Within r²SCAN+rVV10, Cs$_3$Tl$_2$NpBr$_9$ (P$\bar{3}$m1, trigonal) is found to have an effective mass of electrons of 15.00 m₀.
RbKNaBP$_2$ (C2/m, monoclinic) was studied in r²SCAN+rVV10, where its effective mass of electrons equals 1.30 m₀.
Within r²SCAN+U, MgMn$_2$(PO$_4$)$_2$F$_2$ (P$\bar{1}$, triclinic) is found to have an effective mass of electrons of 5.90 m₀.
BaCa3Te4 (P63/mmc) was studied in r²SCAN+rVV10, where its effective mass of electrons equals 0.49 m₀.
Within DFT-r2SCAN, TlZnP$_3$O$_9$ (Pbcm, orthorhombic) is found to have an effective mass of electrons of 1.00 m₀.
CuNiGe$_2$O$_6$ (C2/c, monoclinic) was studied in r²SCAN+U, where its effective mass of electrons equals 8.50 m₀.
Within r²SCAN+rVV10, Cs3Pb2CdBr9 (P-3m1) is found to have an effective mass of electrons of 0.29 m₀.
CdHCl$_3$ (P2$_1$/m, monoclinic) was studied in r²SCAN+rVV10, where its effective mass of electrons equals 0.44 m₀.
CrP$_3$O$_9$ (Cc, monoclinic) was studied in r²SCAN+U, where its effective mass of electrons equals 11.00 m₀.
TbMoO₄Br (P1̄) was studied in DFT-r2SCAN, where its effective mass of electrons equals 1.70 m₀.
Within r²SCAN+U, MgNiGe$_2$O$_6$ (P2$_1$/c, monoclinic) is found to have an effective mass of electrons of 0.38 m₀.
La$_2$NiIrO$_6$ (P$\bar{1}$, triclinic) was studied in r²SCAN+U, where its effective mass of electrons equals 8.30 m₀.
C$_9$H$_{16}$N$_2$O$_4$S (P2$_1$, monoclinic) was studied in r²SCAN+rVV10, where its effective mass of electrons equals 8.40 m₀.
K3PrAc2Se6 (C2/m) was studied in r²SCAN+rVV10, where its effective mass of electrons equals 0.57 m₀.
Within r²SCAN+rVV10, C13H12HgN8 (P-1) is found to have an effective mass of electrons of 8.50 m₀.
Ti$_2$ON$_2$ (P1, triclinic) was studied in DFT-r2SCAN, where its effective mass of electrons equals 0.92 m₀.
mullite-type SmMn$_2$O$_5$ was studied in r²SCAN+U, where its effective mass of electrons equals 5.30 m₀.
Mg$_6$CdZnO$_8$ (P4/mmm, tetragonal) was studied in DFT-r2SCAN, where its effective mass of electrons equals 0.35 m₀.
Ca$_2$SiS$_8$O$_{28}$ (P2$_1$/c, monoclinic) was studied in DFT-r2SCAN, where its effective mass of electrons equals 0.78 m₀.
Sr$_2$AuAs (Fm$\bar{3}$m, cubic) was studied in r²SCAN+rVV10, where its effective mass of electrons equals 0.16 m₀.
Within DFT-r2SCAN, CaCoOS (P6$_3$mc, hexagonal) is found to have an effective mass of electrons of 4.50 m₀.
Within DFT-r2SCAN, Y$_2$H$_4$S (R$\bar{3}$m, rhombohedral) is found to have an effective mass of electrons of 0.55 m₀.
Within DFT-r2SCAN, AcFeIO$_6$ (P312, trigonal) is found to have an effective mass of electrons of 3.50 m₀.
PtS$_2$Cl$_8$ (P2$_1$/c, monoclinic) was studied in r²SCAN+rVV10, where its effective mass of electrons equals 2.70 m₀.
Within r²SCAN+U, CsFe(SeO$_4$)$_2$ (P$\bar{3}$m1, trigonal) is found to have an effective mass of electrons of 3.00 m₀.
Within r²SCAN+rVV10, C$_4$H$_{10}$N$_{10}$O$_8$P$_2$Zn$_3$ (C2/c, monoclinic) is found to have an effective mass of electrons of 0.82 m₀.
PbNbVO6 (P3) was studied in DFT-r2SCAN, where its effective mass of electrons equals 3.30 m₀.
LiSrWF8 (I-4) was studied in r²SCAN+U, where its effective mass of electrons equals 5.70 m₀.
Within r²SCAN+rVV10, RbYZnBr$_6$ (P312, trigonal) is found to have an effective mass of electrons of 0.74 m₀.
Within r²SCAN+rVV10, RbKH$_2$Br$_4$ (I422, tetragonal) is found to have an effective mass of electrons of 0.36 m₀.
Within r²SCAN+rVV10, C$_{28}$H$_{28}$MnN$_6$O$_{12}$ (P$\bar{1}$, triclinic) is found to have an effective mass of electrons of 7.40 m₀.
Within r²SCAN+rVV10, C16H16BClFeO3 (P-1) is found to have an effective mass of electrons of 40.00 m₀.